Computed values

We ran LAK on r2SCAN geometries on a Zn atom (bonded to 5 O; to 4 O without the defect; 3.17 Å from the defect) at interstitial H (charge -1; as a hydroxyl; nearest metals Ga at 2.4 Å, Ga at 2.5 Å, Zn at 2.5 Å, Zn at 3.2 Å and In at 3.4 Å) in low-density amorphous InGaZnO4 (4.75 g/cm³) (remark: such values missed their lab check; a learned potential made the glass; metals trap two of the electrons, and in HSE06 such forms are almost never as stable as charge +1; includes a lasting rearrangement of the glass) and found that its ⁶⁷Zn C_Q is 25.0 MHz.